Simulation summary

Crystal	Space group	Case	Theory	Remark	Result
BaCu(CO$_{3}$)F$_{2}$	P6$_{3}$/m	-	r²SCAN	-	phonon free energy F$_{ph}$(50 K) 78 meV atom⁻¹; phonon free energy F$_{ph}$(100 K) 76 meV atom⁻¹; phonon free energy F$_{ph}$(200 K) 63 meV atom⁻¹; phonon free energy F$_{ph}$(298 K) 44 meV atom⁻¹; phonon free energy F$_{ph}$(600 K) -52 meV atom⁻¹; phonon free energy F$_{ph}$(1000 K) -231 meV atom⁻¹
CrS2	R3m	at 300 K	r2SCAN+rVV10	-	κ$_{ph}$ ∥ a 72 W/(m·K); κ$_{ph}$ ∥ b 72 W/(m·K); lattice thermal conductivity along [001] 3.3 W/(m·K)
Y$_{5}$Si$_{3}$	P6$_{3}$/mcm	-	r²SCAN	-	sum of the elastic compliance constants s$_{11}$ and s$_{12}$ at 0 K 5.11 1/TPa; s$_{13}$(0 K) -1.44 1/TPa; s$_{33}$(0 K) 9.18 1/TPa
CaMn$_{7}$O$_{12}$	Im-3	-	r2SCAN+U	-	average phonon frequency ⟨ω⟩ 342 cm⁻¹; equivalent Debye temperature for the first phonon frequency moment 656 K; largest frequency gap in the phonon band structure 0 cm⁻¹; vibrational zero-point energy 63.6 meV atom⁻¹; isochoric specific heat capacity (298 K) 0.634 J g⁻¹ K⁻¹
Cs$_{2}$Te$_{3}$	Cmc2$_{1}$	-	r2SCAN and r2SCAN+rVV10	-	highest polar longitudinal optical phonon frequency 167 cm⁻¹
Si$_{2}$Te$_{3}$S	Cm	p-type conduction	r2SCAN+SOC	The undoped crystal's own electrons and holes change the coefficient by 10 μV/K or more up to 10¹⁹ per cm³ at 900 K, and the second set's often at heavier doping and lower temperature too. Those values hang on the gap, and on giving electrons and holes the same relaxation time. r2SCAN usually makes a gap too narrow. HSE06 gives these bands a gap of 1.38 eV	600 K Seebeck coefficient when doped to 1e+18 carriers per cubic centimeter 701 μV/K; 600 K Seebeck coefficient when doped to 1e+19 carriers per cubic centimeter 504 μV/K; 600 K Seebeck coefficient when doped to 1e+20 carriers per cubic centimeter 308 μV/K; 600 K Seebeck coefficient when doped to 1e+21 carriers per cubic centimeter 124 μV/K
TaMnFeGe	F-43m	p-type conduction	r2SCAN+SOC	The undoped crystal's own electrons and holes change the coefficient by 10 μV/K or more up to 10¹⁸ per cm³ at 600 K and up to 10¹⁹ at 900 K, and the second set's often at heavier doping and lower temperature too. Those values hang on the gap, and on giving electrons and holes the same relaxation time. HSE06 gives these bands a gap of 1.21 eV	600 K Seebeck coefficient when doped to 1e+18 carriers per cubic centimeter 405 μV/K; 600 K Seebeck coefficient when doped to 1e+19 carriers per cubic centimeter 412 μV/K; 600 K Seebeck coefficient when doped to 1e+20 carriers per cubic centimeter 234 μV/K; 600 K Seebeck coefficient when doped to 1e+21 carriers per cubic centimeter 101 μV/K
Zr$_{2}$Ni$_{3}$P$_{3}$	Pnma	-	GGA-PBEsol	-	Drude plasma frequency in the a direction 2.0 eV; ω$_{p}$ (E ∥ b) 2.6 eV; ω$_{p}$ (E ∥ c) 2.2 eV